## Cmcm TiSi2(010) on Pnma Sr3SiO(010)
r²SCAN+rVV10 results
interface dipole: 2.39 eV

## cubic BAs(111)B on a rhombohedral RbHoS2(0001) substrate
r²SCAN+rVV10 results
interface dipole: 3.92 eV

## β-Mo2N(001) on a rhombohedral Sb2TeSe2(0001) substrate
r²SCAN+rVV10 results
interface dipole: -0.91 eV

## I-42d MgGeP2(001) on I4/mmm SrO2(001)
r²SCAN+rVV10 results
interface dipole: 1.51 eV

## cubic BaO(100) on an orthorhombic antiperovskite Ba3GeO(010) substrate
r²SCAN+rVV10 results
interface dipole: -0.63 eV

## tetragonal AgLaOS(001) on a thortveitite-type In2Si2O7(110) substrate
r²SCAN+rVV10 results
interface dipole: 0.18 eV

## 1L-GaS/1L-BiBrTe
r²SCAN+rVV10 results
interface dipole: -0.018 eV

## tetragonal NbAs(001) on an orthorhombic CoAsS(010) substrate
r²SCAN+rVV10 results
interface dipole: -0.56 eV

## orthorhombic Ag2O3(110) on a cubic PbS(111) substrate
r²SCAN+rVV10 results
interface dipole: 2.41 eV

## 1L-Bi2Te3/1L-InSe
r²SCAN+rVV10 results
interface dipole: -0.019 eV

## Fd-3m TiW(111) [bcc (111)] on P6322 BaAl2O4(0001)
r²SCAN+rVV10 results
interface dipole: 1.14 eV

## CaCu5-type YCo5(0001) on a SiO2(101) (I-42d) substrate
r²SCAN+rVV10 results
interface dipole: -0.58 eV

## rhombohedral IrF3(10-11) on a cubic YN(100) substrate
r²SCAN+rVV10 results
interface dipole: 3.77 eV

## Ccce AuSn4(001) on Fd-3m Si(111)
r²SCAN+rVV10 results
interface dipole: -0.41 eV

## hexagonal AuSn(10-11) on a cubic GeTe(100) substrate
r²SCAN+rVV10 results
interface dipole: -0.07 eV

## 1L-Bi2Te3/1L-ZrNI
r²SCAN+rVV10 results
interface dipole: 0.08 eV